First-principles data

Crystal & Case & Method & Remark & Base-10 logarithm of the unimolecular rate constant from the adsorbed state in s⁻¹ at 250 °C \\
\hline
amorphous Si$_3$N$_4$ with 4.3×10¹⁴ cm⁻² NH$_2$ and 4.3×10¹⁴ cm⁻² NH & reaction RuO4 → RuO4* (in which the surface's Si-N bond parts) at a full inhibitor layer of pivalic acid (bound by tBuCOOH + NH2* → C5H9O2* + NH3; 3.4 per nm²), 1.16 nm² periodic slab, gas held at 10 Pa & transition-state theory on HSE06-D3(BJ)//r²SCAN+rVV10 & not checked against measurements; a structure isn't fully relaxed; from a constrained structure, not a true saddle; its edge-sharing tetrahedra may be unusually reactive; its electronic state is in doubt; one patch of a glass that a learned potential made; other bonds change too; the slab has a lower form; with estimated vibrations & -14.3 \\
amorphous HfO$_2$ surface with an OH density of 6.7 nm⁻² & reaction O-[C4H12NSi]* + HfCpCl3 → O-Hf(C5H5)Cl2* + [C4H12NSi]Cl (HfCpCl3 = trichloro(cyclopentadienyl)hafnium) at a full inhibitor layer of bis(dimethylamino)dimethylsilane (bound by SiMe2(NMe2)2 + H* → SiC4H12N* + C2H7N; 1.7 per nm²), less one molecule per cell,, 1.19 nm² periodic slab, gas held at 10 Pa & transition-state theory on rev-vdW-DF2//r²SCAN+rVV10 & not checked against measurements; one patch of a glass that a learned potential made; with estimated vibrations & -7.8 \\